Simulation summary

## 4H-SiC (P63mc), Mo on Si's site, 4H polytype, charge +2, on the Si site with 4 C at 1.89 to 1.90 Å, atom: Mo with 4 C at 1.94 to 1.96 Å, part of the defect
HSE06 ΔSCF on r2SCAN geometries results
remark: such values missed their lab check, which had only other elements
core-level Mo 3d binding-energy shift (relative to interstitial Mo at charge 0): 5.00 eV

## 2H-molybdenum(IV) sulfide (P6$_{3}$/mmc, #194), hydrogen interstitial paired with sulfur-site phosphorus (H$_{i}$–P$_{S}$), 2H polytype, at the measured lattice, charge 0, atom: Mo with 1 P at 2.37 Å and 5 S at 2.40 to 2.42 Å, 2.4 Å from the defect
r2SCAN ΔSCF results
remark: such values missed their lab check, which had only other elements
core-level Mo 3d binding-energy shift (relative to the perfect crystal): -0.21 eV
initial-state part of the Mo 3d shift (relative to the perfect crystal): -0.23 eV
final-state (screening) part of the Mo 3d shift (relative to the perfect crystal): 0.02 eV